Calculated properties

KRbLa2O4 (P-6m2) by MACE-MPA-0 (machine-learned potential) -> elastic stiffness coefficient c44 18.38 GPa, Hill-averaged Poisson ratio 0.276, vL (polycrystal) 4.662 km/s, polycrystalline transverse sound velocity 2.594 km/s, Debye temperature ΘD from the average sound velocity 318.5 K
Mn2GeSe4 (I-42m), -2.4% uniaxial strain along [001] by DFT-r2SCAN (remark: doubtful: it relaxed to a cell whose proportions differ from the given one's by over 8%) -> directionally averaged hole effective mass (harmonic mean) 1.774 m_e, maximum local spin moment 4.355 Bohr magnetons, orbital moment of the most magnetic element 0.007 Bohr magnetons, strain energy 0.754 meV atom⁻¹, σ_uniaxial (tensile > 0) -0.378 GPa
SrB2PtO6 (R-3) by DFT-HSE06 -> computed electronic band gap 4.00 eV
Mn₄ZrFe₅ (P4/mmm, no. 123), at 6 GPa by N12 -> N(E) within ~0.2 eV of EF 1.475 states/eV per atom, spin polarization near the Fermi level 34.86 %, maximum local spin moment 2.075 Bohr magnetons
Ca₅P₈ (C2/m, no. 12), biaxially strained by -1% in the (001) plane by DFT-PBEsol -> volume per atom 21.5 Å3/atom
S (Pnnm) by DFT (LDA) -> computed lowest direct bandgap 2.129 eV
Ti₂Cu₃Al (Cmmm, no. 65) by BEEF-vdW -> formation energy per atom -0.13 eV per atom
Hf2TaTiO8 (C222) by DFT (LDA) (remark: doubtful: it includes the strain energy of another functional's geometry) -> formation energy per atom -3.67 eV per atom
ScMnPt₂ (P4/mmm, no. 123) by DFT-PBEsol -> Hill-averaged Poisson ratio 0.299, vL (polycrystal) 4.708 km/s, polycrystalline transverse sound velocity 2.522 km/s, Debye temperature ΘD from the average sound velocity 337.4 K
HfZrSeO₅ (Pm, no. 6), [010] axis strained uniaxially by -1.5% by HSE06+D3 (remark: doubtful) -> directionally averaged hole effective mass (harmonic mean) 0.590 m_e
orthorhombic perovskite SrMoO₃ (Imma, no. 74), biaxially strained by +1.6% in the (001) plane by DFT-HSE06 -> computed electronic band gap 0.00 eV
PdPtSi₂ (P4mm, no. 99) by AM05 -> N(E) within ~0.2 eV of EF 0.192 states/eV per atom, ⟨vF⟩ 7.269 10⁵ m/s
Hf₂Pt₂GaBi (Pmn2₁, no. 31) by WC (remark: doubtful: it includes the strain energy of another functional's geometry) -> ΔE vs. I4̄2d order 3.699 meV atom⁻¹
Mo₂IrNiSi₂ (F4̄3m, no. 216) by vdW-DF -> computed electronic band gap 0.00 eV
BaMg₂As₂O₈ (R3̄, no. 148) by DFT-r2SCAN -> volume per atom 13.0 Å3/atom
VSnS₂Se₂ (P3̄m1, no. 164), at the lattice parameters of NbSnS₂Se₂ by rev-vdW-DF2 -> net spin moment 0.17 Bohr magnetons per atom